At the ωB97M-V//ωB97X-D3(BJ) level, gaseous Co(CH3CH(CH3)O)(acac) (acac: acetylacetonate) shows a 2S+1 (ground state) of 4. At the ωB97M-V//ωB97X-D3(BJ) level, gaseous W(PH2)Br4 shows a 2S+1 (ground state) of 2.